Computed values

crystal & system & method & remark & result \\
\hline
gaseous Au(NH3) & name: amminegold & ωB97M-V//ωB97X-D3(BJ) & - & change in the cation's energy on relaxing from the neutral's geometry -0.24 eV; change in the anion's energy on relaxing from the neutral's geometry (the anion is in loosely held pieces) -1.14 eV \\
amorphous multicomponent oxide with In, Ga and Zn cations in a mole ratio of 1:3:2 & Ga atom (with a share of the trapped electrons; neighbours O at 1.87, 1.89 and 1.94 Å; nearest metal Ga at 2.48 Å; 1.52 Å from the defect) at an O vacancy holding one H (charge -1; as H on metal; the missing O was bonded to 1 In and 2 Ga; nearest metals Ga at 1.5 Å, Ga at 1.7 Å, In at 2.7 Å, Zn at 3.1 Å and In at 3.5 Å) & LAK on r²SCAN geometries & such values missed their lab check; a learned potential made the glass; metals trap two of the electrons, and in HSE06 such forms are almost never as stable as charge +1 & quadrupole coupling C_Q of ⁷¹Ga 27.6 MHz; field-gradient asymmetry η 0.86 \\
first transition state in the aqueous cleavage of the Ge-H bond of Ge(GeH3)(OH)2-H (a cluster model of germanium) by F⁻ & 3 further explicit waters, etchant at 1 mol/L, associative path; at this point: Ge-F forms & ωB97M-V/SMD//B3LYP-D4 & - & Ge-H Wiberg bond order (bond to the leaving group) 0.91; intrinsic atomic orbital charge on the central Ge 1.05 e; intrinsic atomic orbital charge on the leaving H -0.11 e; Ge-F Wiberg bond order (forming bond) 0.10 \\
dried amorphous SiO2, with strained, exposed Si and 1.4 free OH per nm² & reaction Ge2H6 → GeH2(GeH3)* + H* (opening one of the surface's Si-O bonds), 1.45 nm² cell, gas at 10 Pa & transition-state theory on rev-vdW-DF2//r²SCAN+rVV10 & this method missed its lab check on sticking probabilities; one patch of a glass that a learned potential made; the product can fall back, so it assumes a further step that takes 1 s; the slab has a lower form & log10 of the net rate per site in s⁻¹, ignoring competing reactions (150 °C) -3.5; log10 of the net rate per site in s⁻¹, ignoring competing reactions (250 °C) -4.9; log10 of the net rate per site in s⁻¹, ignoring competing reactions (350 °C) -6.2; log10 of the net rate per site in s⁻¹, ignoring competing reactions (450 °C) -7.1 \\
non-crystalline SiBCN with 8 atom % H (represented by Si$_{28}$B$_{24}$N$_{54}$C$_8$H$_{10}$) & reaction Si-N + H2O → Si-OH + H-N of one molecule with one Si-N bond, at one 1.81 Å bond picked for a low product, with the attacked Si bonded to 4 N, and the leaving N to 2 B and 1 Si at angles of 98° and 110° to the bond & PBE0-D3(BJ) on r²SCAN+rVV10 geometries & the glass is a bond-switching model; this glass's gap and easiest reactions may be those of defects & theoretical gap of the cell at Γ (before the molecule comes) 3.82 eV \\
borophosphosilicate glass with a 3:2:14 molar ratio of boron to phosphorus to silicon (model composition Si$_{28}$B$_6$P$_4$O$_{75}$) & reaction Si-O + HF → Si-F + H-O of one molecule with one Si-O bond, one bond chosen as representative, 1.61 Å long, coordination 4 O at the attacked Si and 2 Si at the leaving O, angle at that O 137° & r²SCAN+rVV10 & the glass is a bond-switching model & zero-point correction to the energy of the molecule beside the bond before it reacts (relative to the free gas and the empty glass) 0.07 eV; zero-point correction to the reaction energy (from the free gas and the empty glass) 0.09 eV \\
HF/Y$_2$O$_3$(111) (bixbyite phase, coverage 4.6 nm⁻², clean starting surface) & removal of one surface atom as H2O(g), in-plane supercell area: 1.94 nm2 & rev-vdW-DF2//r²SCAN+rVV10 & not checked against measurements; a rebuilt layer, which a real surface needn't reach; an upper bound & removal energy (at the easiest site found, with any ligands taken from the surface) 1.65 eV \\
amorphous gallium zinc oxide (1:2 Ga:Zn) with one O replaced by N & O site with Ga–O = 1.82 Å and Zn–O = 1.92, 1.99 Å before defect formation & HISS & a learned potential made the glass; not checked against measurements, and a related check on crystals missed; one site in one model & transition level below conduction band (+1/-1) 1.67 eV; transition level above valence band (+1/-1) 1.99 eV \\